{"compound": "TiWHf₂O₈", "space_group": "Imm2, no. 44", "method": "r2SCAN meta-GGA", "lattice parameter along the a axis [Å]": 6.674, "b-axis lattice constant [Å]": 6.751, "c-axis length [Å]": 6.260, "crystal density [g cm⁻³]": 8.439, "mean nearest-neighbor separation [Å]": 2.010, "min. internuclear distance [Å]": 1.989}
{"compound": "KBiO3", "space_group": "Pn-3", "method": "r2SCAN meta-GGA", "lattice parameter along the a axis [Å]": 10.04, "expt.": "a = 10.016 Å (KSbO3 type)"}
{"compound": "rock-salt CrN", "system": "Hf incorporated on the Cr sublattice, doped with 12.5% hafnium", "method": "DFT (PBEsol)", "remark": "not the ground state; doubtful", "lattice parameter along the a axis [Å]": 4.154, "average distance from the dopant site to its 6 nearest neighbors [Å]": 2.139, "relative change in volume per atom [%]": 7.715}
{"compound": "Al₂CuPt₂MnTi₂", "space_group": "P-4m2, no. 115", "system": "Si incorporated on the Al sublattice, substitution level 1/8", "method": "r2SCAN meta-GGA", "lattice parameter along the a axis [Å]": 4.276, "c-axis length [Å]": 6.086, "average distance from the dopant site to its 8 nearest neighbors [Å]": 2.588, "relative change in volume per atom [%]": -0.344}